Simulation summary

Formula & Space group & System & Functional & Remark & Relative total energy (I41md phase taken as zero) [meV per atom] \\
\hline
NbP & P63/mmc & starting prototype: wurtzite & r2SCAN & doubtful: it includes the strain energy of another functional's geometry & 413.5 \\
TaAs & Fm-3m & - & SevenNet-l3i5 (machine-learned potential) & - & 329.2 \\